Simulation summary

Crystal  Symmetry  Functional  Remark  ΔH_mix relative to Ba₃WO₆ (C2/m) and Sr₃WO₆ (C2/m) [meV per atom]
Ba2SrWO6  C2/m  PET-OMat-S (machine-learned potential)  doubtful: the cell and its end members may not have kept one structure  -55.26